When Fe as a dilute alloying solute in Nb<sub>2</sub>B<sub>3</sub> [Cmcm] is calculated with DFT (r2SCAN), the solution energy of Fe is 0.57 eV, the dissolution energy of iron at saturation is 0.71 eV and the ΔV per Fe atom is -4.2 Å³.
When Fe as a dilute alloying solute in Ir<sub>3</sub>Ni [I4/mmm] is calculated with DFT (r2SCAN), the solution energy of Fe is -0.44 eV, the dissolution energy of iron at saturation is 0.13 eV and the ΔV per Fe atom is 1.1 Å³.
When Fe as a dilute alloying solute in Hf<sub>2</sub>YN<sub>3</sub> [P-3m1] is calculated with DFT (r2SCAN), the solution energy of Fe is 1.76 eV, the dissolution energy of iron at saturation is 1.76 eV and the ΔV per Fe atom is -1.8 Å³.
We ran DFT (r2SCAN) on Fe as a dilute alloying solute in MoSi [P4/nmm] and found that its solution energy of Fe is 0.78 eV, its dissolution energy of iron at saturation is 0.91 eV and its ΔV per Fe atom is -3.7 Å³.
We ran DFT (r2SCAN) on a dilute Fe solute in HfTi5N5 [C2/m] and found that its solution energy of Fe is 2.00 eV, its dissolution energy of iron at saturation is 2.16 eV and its ΔV per Fe atom is -1.0 Å³.
When Fe as a dilute alloying solute in Nb<sub>3</sub>Ta<sub>2</sub>C<sub>4</sub> [C2/m] is calculated with DFT (r2SCAN), the solution energy of Fe is 1.68 eV, the dissolution energy of iron at saturation is 1.68 eV and the ΔV per Fe atom is -1.9 Å³.
We ran DFT (r2SCAN) on a dilute Fe solute in Hf5Si4 [P41212] and found that its solution energy of Fe is 0.49 eV, its dissolution energy of iron at saturation is 0.83 eV and its ΔV per Fe atom is -9.1 Å³.
When a dilute Fe solute in Zr3AlC [Cmcm] is calculated with DFT (r2SCAN), the solution energy of Fe is 0.46 eV, the dissolution energy of iron at saturation is 0.75 eV and the ΔV per Fe atom is -4.4 Å³.
We ran DFT (PBEsol) on Fe as a dilute alloying solute in Ti<sub>4</sub>C<sub>3</sub> [C2/m] and found that its solution energy of Fe is 1.41 eV, its dissolution energy of iron at saturation is 1.95 eV and its ΔV per Fe atom is 8.3 Å³.
We ran DFT (r2SCAN) on Fe as a dilute alloying solute in MoHf<sub>5</sub>N<sub>6</sub> [C2/m] and found that its solution energy of Fe is -0.23 eV, its dissolution energy of iron at saturation is -0.23 eV and its ΔV per Fe atom is -2.2 Å³.